Simulation summary

monoclinic Pb2HgO2Cl2 (C2/m), (0 1 0) surface, 5.8 Å film by hybrid DFT (HSE06) -> EA 2.95 eV
trigonal PbSn2Se2Te (P3m1), (11-20) surface, 4.3 Å film by hybrid DFT (HSE06) -> EA 3.36 eV
monoclinic Mg2C3 (C2/m), (0 1 0) surface, 7.0 Å film by hybrid DFT (HSE06) -> EA 2.19 eV
SrSeO4 (P21/c), (001) surface, 6.9 Å film by PBEsol+D3(BJ) -> EA 3.45 eV
tetragonal K2CdSnS4 (I-4), (1 0 0) surface, 18.1 Å film by DFT-LDA -> EA 4.18 eV
KMnCl3 (P4/mbm), (100) surface, 10.3 Å film by hybrid DFT (HSE06) (remark: not the ground state) -> EA 2.69 eV
BaMgS2 (Pmmn), (100) surface, 12.5 Å film by DFT (PBEsol) -> EA 2.15 eV
hexagonal La2O3 (P-3m1), (10-11) surface, 11.8 Å film by r2SCAN+D3(BJ)-ATM+SOC -> EA 0.84 eV; vs expt.: La2O3 (P-3m1): electron affinity = 1.9 eV
rhombohedral NaAgF2 (R-3m), (1 0 0) surface, 13.6 Å film by HISS+SOC -> EA 3.15 eV
tetragonal SnS (P4/nmm), (0 0 1) surface, 17.2 Å film by DFT (r2SCAN) -> EA 3.59 eV; vs expt.: SnS (Pnma): electron affinity = 3.65 eV (single crystal, 300 K, XPS and IPES)
BaGeP2 (I-42d), (110) surface, 5.1 Å film by hybrid DFT (HSE06) -> EA 2.68 eV
orthorhombic CdVO3 (Pnma), (1 0 0) surface, 21.4 Å film by DFT (r2SCAN) -> EA 3.50 eV
trigonal KLi2LuSb2 (P-3m1), (11-20) surface, 6.9 Å film by hybrid DFT (HSE06) -> EA 2.46 eV
rhombohedral SnZrBr6 (R-3), (11-20) surface, 6.8 Å film by DFT (r2SCAN) -> EA 4.05 eV
rhombohedral ordered In0.6Ga0.4As0.8Sb0.2 (R3m), (11-20) surface, 8.5 Å film by DFT-LDA -> EA 4.25 eV
trigonal ordered Cd0.5Hg0.5S0.5Se0.5 (P3m1), (11-20) surface, 6.4 Å film by DFT (PBEsol) -> EA 4.28 eV
monoclinic Sr2Zr3O8 (C2/m), (1 1 0) surface, 11.2 Å film by DFT-LDA -> EA 1.75 eV
ordered Cd0.8Zn0.2S, (010) slab, about 10 Å thick ({110} on the underlying cubic axes), with Te for the outermost S by HSEsol -> EA 3.69 eV
tetragonal ordered Sr0.5Ca0.5O (P4/mmm), (1 1 0) surface, 17.4 Å film by DFT (PBEsol) -> EA 0.99 eV
GaGe2Sb (I-42d), (110) surface, 4.2 Å film by r2SCAN+SOC -> EA 4.71 eV
ScBr3, substitutional Te impurity at the Br site in a sheet, 1 in 24 by hybrid DFT (HSE06) -> EA 5.19 eV
Ga2TeS, sheet by DFT (PBEsol) (remark: doubtful) -> EA 3.88 eV
Mg2CdSe3 (Cc), (010) surface, 12.7 Å film by DFT (r2SCAN) -> EA 3.74 eV
HfSe3, nanosheet by DFT-LDA -> EA 5.00 eV
trigonal Cr2InCl6 (P-31m), (11-20) surface, 6.2 Å film by DFT (r2SCAN) -> EA 5.38 eV
monoclinic ordered W0.4Mo0.6S2 (Cm), nanosheet, 2 layers by N12 (remark: doubtful) -> EA 4.09 eV
alpha-UO3 (P-3m1), (10-10) surface, 19.5 Å film by HISS+SOC -> EA 5.62 eV
InTaOBr4 (C2), sheet, 2 layers by TASK -> EA 4.78 eV
monoclinic AgAuCl4 (C2/c), nanosheet, 1 layer by DFT (r2SCAN) -> EA 5.78 eV
monoclinic IrSbAs (P21/c), (1 0 0) surface, 11.6 Å film by r2SCAN+D3(BJ)-ATM -> EA 4.86 eV
rhombohedral CdAl4Sb4S (R3m), (11-20) surface, 6.5 Å film by hybrid DFT (HSE06) -> EA 4.52 eV
orthorhombic Pb2CdS3 (Cmcm), (0 0 1) surface, 5.8 Å film by MS1 -> EA 2.99 eV